When MgZnGa in P$\bar{6}$m2 is calculated with DFT (r2SCAN), the 400–700 nm absorption cross section per volume of a sphere in water in the small-particle limit is 10 μm²/μm³ and the 700–1350 nm absorption cross section per volume of a sphere in water in the small-particle limit is 3.1 μm²/μm³.